Simulation summary

## GeO$_4$Sn (space group Cmmm, #65), -1% (001) biaxial strain
PET-OMat-S (machine-learned potential) results
energy relative to the unstrained cell: 2.119 meV/atom
mean in-plane stress, positive in tension: -3.098 GPa